First-principles data

| Compound | Case | Functional | Remark | Result |
|---|---|---|---|---|
| reaction CH3C(O)CHCCH2* → CH3CO* + CH2CCH* on Si-terminated IrSi(011) (axes b < a < c) | - | optB88-vdW//rev-vdW-DF2 | the same calculation in rev-vdW-DF2 missed its lab check | activation barrier from the adsorbed reactant 1.00 eV; energy of the transition state relative to the gas-phase reactant -1.86 eV |
| reaction Ni(acac)2* → Ni(CH3C(O)CHC(CH2)O)(acac)* + H* on Ni/Si-terminated NiSi(111) precovered with 2.6 Si per nm² | 1.54 nm² cell, acac: acetylacetonate | r2SCAN+rVV10//rev-vdW-DF2 | the same calculation in rev-vdW-DF2 missed its lab check on clean surfaces' barriers | activation barrier from the adsorbed reactant 1.56 eV; energy of the transition state relative to the gas-phase reactant -0.82 eV |
| the reaction AlF2* → AlF* + F* on Rh(211) | - | rev-vdW-DF2 | this method missed its lab check | activation barrier from the adsorbed reactant 0.74 eV |
| F atom transfer from adsorbed SiF3 to the Si-terminated C54-TiSi2(111) surface, leaving SiF2* | - | rev-vdW-DF2 | this method missed its lab check; the top lies below the separated reactants or products | activation barrier from the adsorbed reactant 0.44 eV |
| SiCl3CH3* dissociation to CH3* + SiCl3* on CoSi2(111)-Si | - | optB88-vdW//rev-vdW-DF2 | the same calculation in rev-vdW-DF2 missed its lab check; a structure isn't fully relaxed | activation barrier from the adsorbed reactant 2.02 eV; energy of the transition state relative to the gas-phase reactant 1.50 eV |
| the reaction Al(CH3)3Br* → Al(CH3)2Br* + CH3* on Al-terminated Al3Ti(110) | - | RPBE//rev-vdW-DF2 | only an estimate, as no saddle converged; further bonds break past the saddle | activation barrier from the adsorbed reactant 0.26 eV |
| surface reaction SiCl2I* → SiCl2* + I* on the Si-terminated PtSi(011) surface (axes b < a < c) | - | r2SCAN+rVV10//rev-vdW-DF2 | the same calculation in rev-vdW-DF2 missed its lab check | activation barrier from the adsorbed reactant 0.20 eV |
| the reaction HCN* → CN* + H* on Ru(10-15) | - | rev-vdW-DF2 | this method missed its lab check | activation barrier from the adsorbed reactant 0.33 eV; energy of the transition state relative to the gas-phase reactant -2.35 eV |